DFT results

PET-OMAD-S (machine-learned potential) predicts that shandite-type Ni3In2Se2 (-2.25% biaxial strain in the (11-20) plane, other dimensions held) has a lowest optical phonon at the zone centre (negative if imaginary) of 84.28 cm⁻¹. hybrid DFT (HSE06) gives VAu4 (I4/mmm) (+1.5% biaxial strain in the (001) plane) a density of states within about 0.2 eV of the Fermi level of 0.434 states/eV per atom, an energy relative to the unstrained cell of 2.539 meV/atom and a mean in-plane stress, positive in tension of 1.642 GPa. revPBE0 predicts that RuGa2 (Fddd) has a computed band gap of 1.24 eV. In experiments on RuGa2 (Fddd), the optical gap is 0.85 eV (300 K, direct). hybrid DFT (HSE06) predicts that Hg3SeTe2 (C2) has a computed band gap of 1.51 eV. DFT-PBEsol predicts that Ru2IrSi3 (P4/mmm) has an elastic constant C33 of 405.7 GPa, an elastic constant C44 of 107.0 GPa, a Drude plasma energy (mean over directions) of 5.564 eV, a Drude plasma energy (in the basal plane) of 5.654 eV, a Drude plasma energy (along c) of 5.380 eV and a resistivity times mean free path, ρλ (mean over directions) of 11.49 10⁻¹⁶ Ω m². DFT-PBEsol gives CdInAsS (R3m) a formation energy of -0.39 eV per atom. SevenNet-0+D3(BJ) (machine-learned potential) gives Ca6GeO8 (Fm-3m) a longitudinal speed of sound in a polycrystal of 7.363 km/s, a transverse speed of sound in a polycrystal of 4.242 km/s and an elastic Debye temperature of 583.7 K. DFT (r2SCAN) predicts that SrMgCd5 (I-4m2) has a formation energy of -0.25 eV per atom. PET-OMat-S (machine-learned potential) predicts that HfPdCuGa2 (I-4m2) has a volume of 16.3 Å³ per atom. DFT (LDA) gives Na3VO4 (P-43m) a computed smallest direct gap of 4.011 eV. DFT (r2SCAN) predicts that BeHg4S3Te2 (R3m) (remark: doubtful) has a lowest optical phonon at the zone centre (negative if imaginary) of -100.7 cm⁻¹. SevenNet-0 (machine-learned potential) predicts that ordered Cs0.5Rb0.5AuO2 (Amm2) (at 1 GPa) (remark: without LO-TO splitting) has a highest zone-center phonon of 551 cm⁻¹.